Computed values

TaTiN₂ [P4/mmm]; r2SCAN; absolute Raman scattering efficiency of the strongest line: 0 ×10⁻⁹ per cm per sr; combined scattering efficiency of all Raman-active modes: 0 ×10⁻⁹ per cm per sr
rubidium hypophosphite [Pnma], p-type transport; r2SCAN+SOC (remark: The holes are so heavy that they may hop rather than move in bands, which the calculation assumes); S (300 K, doping 1e+18 cm⁻³): 778 μV K⁻¹; S (300 K, doping 1e+19 cm⁻³): 580 μV K⁻¹; S (300 K, doping 1e+20 cm⁻³): 381 μV K⁻¹; S (300 K, doping 1e+21 cm⁻³): 180 μV K⁻¹